Simulation summary

1. surface-bound Mo(NH)(PF3)3 on (001)-oriented, Mo/N-terminated beta-phase Mo2N: rev-vdW-DF2 (remark: some starts fell apart, so it may be short-lived) molybdenum–nitrogen bond length in the adsorbate 2.17 angstrom
2. MoCp(NO) adsorbed on Mo(110): rev-vdW-DF2 molybdenum–nitrogen bond length in the adsorbate 2.05 angstrom, nitrogen–oxygen bond length in the adsorbate 1.45 angstrom